First-principles data

With r²SCAN, we obtain for Be2GaGeSiN5 (P21) a mass per unit volume of 4.63 g/cm³, an energy relative to the most stable decomposition products of 23 meV atom⁻¹ and an atomisation energy per atom of 5.27 eV/atom.
With HSE, we obtain for K2NaInSb2 (Ibam) a theoretical Eg of 1.15 eV.
Calculations on the (11-23) surface of Ti3Co4Ga (R-3m) with r²SCAN yield a vacuum work function of 4.04 eV.
Calculations on ZrMo2O6 (P21/c) with r²SCAN yield a shear modulus of 117 GPa and a Young's modulus (Y) of 305 GPa.
Calculations on the ordered Ba1.5Ca0.5AsF(10-1) surface (P21) with HSE06, as a correction to r2SCAN+rVV10 (remark: about 0.3 eV more on a face of like energy) yield an ionisation potential at the HSE06 level of 3.03 eV and an EA (HSE06, most stable surface) of 0.86 eV.
With r²SCAN, we obtain for double perovskite Ca2ScOsO6 a site magnetic moment (max.) of 1.35 μB, a saturation magnetisation μ_0M_s of 0.00 T and an energy advantage of parallel spin alignment over the best alternative arrangement of -50 meV per magnetic atom.
Calculations on 413 MAX phase AlTi4N3 with r²SCAN yield a magnetization M of 0.00 Bohr magnetons per atom.
With r²SCAN, we obtain for Lu6Ni16Ge7 (Fm-3m) a mass per unit volume of 10.28 g/cm³, an energy relative to the most stable decomposition products of 14 meV atom⁻¹, an atomisation energy per atom of 4.95 eV/atom and a DOS at EF of 0.67 per eV per atom.
With HSE, we obtain for AcGaO3 (Pm-3m) a theoretical minimum direct band gap of 5.04 eV.
Calculations on the Pt3AgSn4(130) surface (Cmce) with r²SCAN yield a vacuum work function of 4.54 eV.
With rev-vdW-DF2, we obtain for LiSbS2 (Pnma) a mass per unit volume of 3.62 g/cm³ and an energy relative to the most stable decomposition products of -12 meV atom⁻¹.
Calculations on Sr6BeTh6F30 (R-3) with DD-r2SCANH with spin-orbit coupling yield a theoretical Eg of 2.58 eV.
Calculations on PrIr2B2 (Fddd) with r²SCAN yield a mass per unit volume of 11.99 g/cm³, an energy relative to the most stable decomposition products of -69 meV atom⁻¹ and a DOS at EF of 0.40 per eV per atom.
Calculations on SiC (silicon carbide) (Pbca) with HSE yield a formation enthalpy of -0.18 eV/atom. Measurements on SiC (phase not stated) find a formation enthalpy of -15 kcal/mol (298 K).
With r2SCANh, we obtain for trirutile magnesium bismuthate a mean atomic volume of 12.5 Å3/atom.
With r2SCANh, we obtain for Ca23PbW7PoO48 (P1) a magnetization M of 0.00 Bohr magnetons per atom.
Calculations on the (001) surface of Hf3Si3As2Te (P4/nmm) with RPBE yield a H adsorption energy (RPBE) of 0.50 eV, an OH adsorption energy (RPBE) of 1.40 eV and a RPBE-calculated ΔE_ads(H) − ΔE_ads(OH) of -0.90 eV.
With HSE, we obtain for GdAg14Cd6InSn6Te14Se14 (P1) a theoretical Eg of 0.58 eV.
With HSE, we obtain for Li18(AsO5)(AsO4)5 (P1) a theoretical minimum direct band gap of 5.36 eV and a theoretical energy gap including spin-orbit interaction of 5.31 eV.
Calculations on the (11-22) surface of Ca2Th3Ge3C (P63/mcm) with r²SCAN yield a surface energy of 1.08 J/m^2.
With r²SCAN, we obtain for Ba2Sr2Hf3Nb4O15 (P21/c) a mean atomic volume of 13.7 Å3/atom.
With r²SCAN, we obtain for Ba2Mg2Zn2B3As4N3 (P-1) a mass per unit volume of 4.38 g/cm³, an energy relative to the most stable decomposition products of 58 meV atom⁻¹ and an atomisation energy per atom of 4.51 eV/atom.
Calculations on Zn3V5O15 (P-1) with r2SCAN+U yield a mean atomic volume of 13.0 Å3/atom.
With r²SCAN, we obtain for Mo2Pd (C2/m) a mean atomic volume of 15.4 Å3/atom.
Calculations on the HfNF(100) surface (Pmmn) (atoms: as cut) with HSE06, as a correction to r2SCAN+rVV10 yield an ionisation potential at the HSE06 level of 4.53 eV and an EA (HSE06) of 1.07 eV.
With r2SCAN+rVV10, we obtain for MgZn2Cl6 (I212121) a shear modulus of 8 GPa and a Young's modulus (Y) of 20 GPa.
Calculations on BeCN2 (Pmma) with HSE yield a theoretical minimum direct band gap of 4.10 eV.
With GGA-PBEsol, we obtain for La6AsS5 (C2/m) a formation enthalpy of -2.13 eV/atom.
Calculations on Ni3CuH (Pm-3m) with r²SCAN yield a mass per unit volume of 8.91 g/cm³, an energy relative to the most stable decomposition products of 42 meV atom⁻¹, an atomisation energy per atom of 3.99 eV/atom and a DOS at EF of 0.72 per eV per atom.
Calculations on ordered Sc0.5Al0.5N (Pna21) with G₀W₀@r2SCAN yield a theoretical electronic energy gap Eg in the G0W0 approximation of 4.76 eV.
With r2SCAN+rVV10, we obtain for B1 magnesium telluride a mass per unit volume of 4.84 g/cm³ and an atomisation energy per atom of 3.13 eV/atom. In experiments on MgTe (phase not stated), the cohesive energy is 2.86 eV per atom (heats of formation). In experiments on MgTe (wurtzite, P63mc), the density is 3.85 g/cm³.
With r²SCAN, we obtain for Be4BPS4 (Pmn21) a mass per unit volume of 2.47 g/cm³, an energy relative to the most stable decomposition products of 76 meV atom⁻¹ and an atomisation energy per atom of 4.66 eV/atom.